Calculated properties

Q: What does r2SCAN+rVV10 give for the band of the bend of OH bonded to Si (mixed with the antisymmetric N-C stretch of CH3 bonded to N; the highest in wavenumber of 3 such; one mode per cell) at the reacting site after the step O-H* + SiMe2(NMe2)2 → O-SiMe(NMe2)2* + CH4 on SiO₂ (amorphous, surface OH: 4.1 nm⁻²) (A_cell = 1.5 nm²) (remark: such values missed their lab check in r2SCAN+rVV10; one small patch, and a learned potential made the glass; the product may have lower forms)?
A: The ω_harm is 1196 1/cm.

Q: What does rev-vdW-DF2 give for the band of the symmetric N-H stretch of hydrogen-bonded NH2 bonded to Si (the higher in wavenumber of 2 such; 2 modes per cell) at the reacting site after the step N-MoF5* + NH3 → N-MoF4(NH2)* + HF (earlier: MoF6 binds at N-H and loses F as HF; one surface proton had also moved) on β-Si₃N₄(0001) with 6.0 NH₂/nm² and 6.0 NH/nm² (A_cell = 1.5 nm²) (remark: such values missed their lab check in r2SCAN+rVV10; the product may have lower forms)?
A: The harmonic band position averaged over modes with intensities as weights is 3418 1/cm.

Q: What does r2SCAN+rVV10 give for a gain peak (mostly the Ge-H stretch of GeH bonded to B, Ge and two Si) in the infrared difference spectrum (after less before, reacting groups only, field normal to the surface, 20 cm-1 line width) of the step BH3(g) + H* → BH2* + H2(g) (at a surface Ge atom next to Ge) on Si(001)-2x1 with a chemisorbed H layer (A_cell = 2.4 nm²) (remark: the product may have lower forms)?
A: The ω_harm is 2019 1/cm.

Task: estimate the PBEsol result for the band of the rock of CH3 bonded to N (the 3rd highest in wavenumber of 3 such; 2 modes per cell) at the reacting site after the step O-H* + SiMe2(NMe2)2 → O-SiMe2(NMe2)* + HNMe2 on hydroxylated α-Al2O3(0001), with 15.3 bridging OH per nm² (1.4 nm² cell) (remark: such values missed their lab check in r2SCAN+rVV10; the product may have lower forms).
Answer: harmonic band position averaged over modes with intensities as weights 1054 1/cm

Task: estimate the PBEsol at r2SCAN's lattice result for C on O's site in monoclinic HfO2 [P21/c] (charge +4, at a 3-fold site of O, C1 symmetry, local vibrational mode: the 3rd highest of 3) (remark: its lab check passed, but had no case like this; may lie within the host's longitudinal optical band).
Answer: harmonic vibrational wavenumber 832 1/cm